Ca2Al2Ge2Te (space group No. 166) by r²SCAN => volumetric mass density 3.91 g/cc, E_coh 3.86 eV/atom